First-principles data

At the r²SCAN level, Na2PbB2O6 (R-3, no. 148) shows a ΔEf of -2.04 eV per atom.
At the r²SCAN+U level, Cr2MnPbO8 (C2/m, no. 12) shows a mean Pb Bader volume of 21.5 Å3, a mean Mn Bader volume of 9.2 Å3, a mean Cr Bader volume of 7.3 Å3 and a mean O Bader volume of 16.1 Å3.
At the r²SCAN+rVV10 level, MgSb2 (Immm, no. 71) shows a 11 component of the elastic stiffness tensor in Voigt notation of 87.5 GPa, a 12 component of the elastic stiffness tensor in Voigt notation of 22.0 GPa, a 13 component of the elastic stiffness tensor in Voigt notation of 62.4 GPa, a 22 component of the elastic stiffness tensor in Voigt notation of 142 GPa, a 23 component of the elastic stiffness tensor in Voigt notation of 13.7 GPa and a 33 component of the elastic stiffness tensor in Voigt notation of 88.7 GPa.
At the r²SCAN level, Mg2AsH (P21/m, no. 11) shows an avg. Bader charge (Mg) of 1.63 e, an avg. Bader charge (As) of -2.41 e and an avg. Bader charge (H) of -0.84 e.